First-principles data

With LAK on r2SCAN geometries, we obtain for an O atom (bonded to 2 Ga and 1 Zn; 2.71 Å from the defect) at an O vacancy holding one H (charge -1; as H on metal; the missing O was bonded to 2 Ga and 1 Zn; nearest metals Ga at 1.2 Å, Ga at 1.7 Å, Zn at 2.7 Å, Ga at 3.5 Å and Zn at 3.6 Å) in non-crystalline Ga-Zn oxide of metal composition Ga:Zn = 1:1 (remark: such values missed their lab check; a learned potential made the glass; metals trap two of the electrons) a quadrupole coupling C_Q of ¹⁷O of 5.12 MHz.